DFT results

monoclinic MgCdHg8S8Se2 [C2]; r²SCAN; density ρ: 6.790 g/cm³; average nearest-neighbor distance: 2.551 Å; lattice parameter a: 5.963 Å; cell length b: 29.66 Å; cell parameter along the c axis: 5.962 Å; lattice parameter β (conventional cell): 90.01 °